Computed values

We ran PBEsol on CaLaGaSn (Amm2) and found that its mean atomic volume is 28.4 A^3/atom.